Simulation summary

1. Tm6Ni2Sn [Immm]: r2SCAN reflectance (λ = 450 nm) 48 %, reflectance (λ = 550 nm) 52 %, reflectance (λ = 633 nm) 55 %, reflectance (λ = 650 nm) 55 %
2. ScFeCoB2 [I-4m2]: r2SCAN reflectance (λ = 450 nm) 54 %, reflectance (λ = 550 nm) 54 %, reflectance (λ = 633 nm) 59 %, reflectance (λ = 650 nm) 59 %
3. Sr2Pt4Zn3Sn [P-4m2]: r2SCAN reflectance (λ = 450 nm) 54 %, reflectance (λ = 550 nm) 63 %, reflectance (λ = 633 nm) 62 %, reflectance (λ = 650 nm) 64 %
4. Au2MnSn [P4/mmm]: r2SCAN reflectance (λ = 450 nm) 64 %, reflectance (λ = 550 nm) 67 %, reflectance (λ = 633 nm) 71 %, reflectance (λ = 650 nm) 71 %
5. ZrH2Cl3 [P63/mmc]: r²SCAN+rVV10 reflectance (λ = 450 nm) 6 %, reflectance (λ = 550 nm) 24 %, reflectance (λ = 633 nm) 34 %, reflectance (λ = 650 nm) 34 %
6. CaMgGa [P-62m]: r2SCAN reflectance (λ = 450 nm) 61 %, reflectance (λ = 550 nm) 59 %, reflectance (λ = 633 nm) 63 %, reflectance (λ = 650 nm) 63 %
7. Ca2Ni2Zn15 [R-3m]: r2SCAN reflectance (λ = 450 nm) 66 %, reflectance (λ = 550 nm) 66 %, reflectance (λ = 633 nm) 67 %, reflectance (λ = 650 nm) 68 %
8. Ni7Ge2Si [I4/mmm]: r2SCAN reflectance (λ = 450 nm) 50 %, reflectance (λ = 550 nm) 60 %, reflectance (λ = 633 nm) 65 %, reflectance (λ = 650 nm) 66 %
9. TaPd5Zn [P4/mmm]: r2SCAN reflectance (λ = 450 nm) 60 %, reflectance (λ = 550 nm) 63 %, reflectance (λ = 633 nm) 58 %, reflectance (λ = 650 nm) 57 %
10. ScTaCoRu [P4mm]: r2SCAN reflectance (λ = 450 nm) 53 %, reflectance (λ = 550 nm) 50 %, reflectance (λ = 633 nm) 48 %, reflectance (λ = 650 nm) 49 %
11. Hf2Zr2Ni2In5 [P2/m]: r2SCAN reflectance (λ = 450 nm) 51 %, reflectance (λ = 550 nm) 52 %, reflectance (λ = 633 nm) 53 %, reflectance (λ = 650 nm) 54 %
12. Pd5Pt4 [I4/mmm]: r2SCAN reflectance (λ = 450 nm) 70 %, reflectance (λ = 550 nm) 78 %, reflectance (λ = 633 nm) 80 %, reflectance (λ = 650 nm) 80 %
13. NiCu2Au [I-4m2]: r2SCAN reflectance (λ = 450 nm) 57 %, reflectance (λ = 550 nm) 62 %, reflectance (λ = 633 nm) 62 %, reflectance (λ = 650 nm) 63 %
14. SrPd3Si2 [Imma]: r2SCAN reflectance (λ = 450 nm) 43 %, reflectance (λ = 550 nm) 46 %, reflectance (λ = 633 nm) 39 %, reflectance (λ = 650 nm) 38 %
15. TaVIr2 [P4/mmm]: r2SCAN reflectance (λ = 450 nm) 56 %, reflectance (λ = 550 nm) 51 %, reflectance (λ = 633 nm) 51 %, reflectance (λ = 650 nm) 51 %
16. Y3AgGa3 [C2/m]: r2SCAN reflectance (λ = 450 nm) 39 %, reflectance (λ = 550 nm) 47 %, reflectance (λ = 633 nm) 52 %, reflectance (λ = 650 nm) 53 %